Calculated properties

[DFT (r2SCAN)] Ga8Ir4B [I4_1/acd]: nearest-neighbour bond length d(Ir–B) = 2.13 angstrom, nearest-neighbour bond length d(Ir–Ga) = 2.58 angstrom
[DFT (r2SCAN)] Sn2MnSc2 [C2/m]: nearest-neighbour bond length d(Mn–Sn) = 2.60 angstrom, nearest-neighbour bond length d(Sc–Sn) = 2.97 angstrom
[DFT (r2SCAN)] Sn2AuRhLa [P4/nmm]: nearest-neighbour bond length d(Rh–Sn) = 2.55 angstrom, nearest-neighbour bond length d(Au–Sn) = 2.78 angstrom, nearest-neighbour bond length d(La–Sn) = 3.47 angstrom
[DFT (r2SCAN)] GdKGe2O6 [C2/c]: nearest-neighbour bond length d(Ge–O) = 1.72 angstrom, nearest-neighbour bond length d(Gd–O) = 2.21 angstrom, nearest-neighbour bond length d(K–O) = 2.76 angstrom
[DFT (r2SCAN)] Y2NiIrZn [Imm2]: nearest-neighbour bond length d(Ni–Zn) = 2.51 angstrom, nearest-neighbour bond length d(Ni–Ir) = 2.57 angstrom, nearest-neighbour bond length d(Y–Ni) = 2.84 angstrom
[r2SCAN+rVV10] Dy2HoIn3Te6 [C2/m]: nearest-neighbour bond length d(Ho–Te) = 3.07 angstrom, nearest-neighbour bond length d(Dy–Te) = 3.08 angstrom, nearest-neighbour bond length d(In–Te) = 3.37 angstrom
[DFT (r2SCAN)] AlMoV3 [P-1]: nearest-neighbour bond length d(V–Mo) = 2.49 angstrom, V–V nearest-neighbor distance = 2.53 angstrom, nearest-neighbour bond length d(V–Al) = 2.60 angstrom
[r2SCAN+rVV10] Cu2TlRbCl4 [I222]: nearest-neighbour bond length d(Cu–Cl) = 2.12 angstrom, nearest-neighbour bond length d(Tl–Cl) = 3.17 angstrom, nearest-neighbour bond length d(Rb–Cl) = 3.22 angstrom
[r2SCAN+rVV10] CeTl3Br2Cl6 [P2/m]: nearest-neighbour bond length d(Tl–Br) = 2.53 angstrom, nearest-neighbour bond length d(Ce–Cl) = 2.59 angstrom, nearest-neighbour bond length d(Tl–Cl) = 2.83 angstrom
[r2SCAN+rVV10] ZnBaS2 [Pnma]: nearest-neighbour bond length d(Zn–S) = 2.23 angstrom, nearest-neighbour bond length d(Ba–S) = 3.09 angstrom
[r2SCAN+rVV10] PaLiRbCl6 [P-31c]: nearest-neighbour bond length d(Li–Cl) = 2.58 angstrom, nearest-neighbour bond length d(Pa–Cl) = 2.65 angstrom, nearest-neighbour bond length d(Rb–Cl) = 3.23 angstrom
[r2SCAN+rVV10] SnCuYTe2Se [Cmcm]: nearest-neighbour bond length d(Cu–Se) = 2.52 angstrom, nearest-neighbour bond length d(Cu–Te) = 2.62 angstrom, nearest-neighbour bond length d(Y–Se) = 2.84 angstrom, nearest-neighbour bond length d(Sn–Se) = 3.14 angstrom
[DFT (r2SCAN)] Ta3YC4 [Cmmm]: nearest-neighbour bond length d(Ta–C) = 2.20 angstrom, nearest-neighbour bond length d(Y–C) = 2.37 angstrom
[r2SCAN+rVV10] La4Sb2N2S [C2/m]: nearest-neighbour bond length d(La–N) = 2.27 angstrom, nearest-neighbour bond length d(La–S) = 2.92 angstrom, Sb–Sb nearest-neighbor distance = 2.92 angstrom
[DFT (r2SCAN)] ScHf2InN [P4/mmm]: nearest-neighbour bond length d(Hf–N) = 2.21 angstrom, nearest-neighbour bond length d(Sc–N) = 2.25 angstrom, nearest-neighbour bond length d(Sc–In) = 3.13 angstrom
[r2SCAN+U] Pu3KCs2O12 [R-3m]: nearest-neighbour bond length d(Pu–O) = 1.79 angstrom, nearest-neighbour bond length d(K–O) = 2.91 angstrom, nearest-neighbour bond length d(Cs–O) = 3.08 angstrom
[DFT (r2SCAN)] RhSbSe [Pmn21]: nearest-neighbour bond length d(Rh–Se) = 2.53 angstrom, nearest-neighbour bond length d(Rh–Sb) = 2.58 angstrom
[DFT (r2SCAN)] PdNbZrHf [P4mm]: nearest-neighbour bond length d(Hf–Pd) = 2.89 angstrom, nearest-neighbour bond length d(Hf–Nb) = 2.92 angstrom, nearest-neighbour bond length d(Zr–Pd) = 2.93 angstrom
[DFT (r2SCAN)] LaMnAuGe2 [I-4m2]: Ge–Ge nearest-neighbor distance = 2.52 angstrom, nearest-neighbour bond length d(Au–Ge) = 2.61 angstrom, nearest-neighbour bond length d(Mn–Ge) = 2.61 angstrom, nearest-neighbour bond length d(La–Ge) = 3.31 angstrom
[DFT (r2SCAN)] Zn4Pd4Sc3 [Immm]: nearest-neighbour bond length d(Pd–Zn) = 2.50 angstrom, nearest-neighbour bond length d(Sc–Pd) = 2.83 angstrom
[DFT (r2SCAN)] PtCuSr2O6 [I4/m]: nearest-neighbour bond length d(Cu–O) = 1.96 angstrom, nearest-neighbour bond length d(Pt–O) = 1.97 angstrom, nearest-neighbour bond length d(Sr–O) = 2.55 angstrom
[DFT (r2SCAN)] Y2RhPt [Amm2]: nearest-neighbour bond length d(Rh–Pt) = 2.81 angstrom, nearest-neighbour bond length d(Y–Rh) = 2.86 angstrom
[DFT (r2SCAN)] Th3NbN6 [Cmc21]: nearest-neighbour bond length d(Nb–N) = 1.92 angstrom, nearest-neighbour bond length d(Th–N) = 2.34 angstrom
[r2SCAN+U] CaMn2O4 [Cmcm]: nearest-neighbour bond length d(Mn–O) = 1.88 angstrom, nearest-neighbour bond length d(Ca–O) = 2.29 angstrom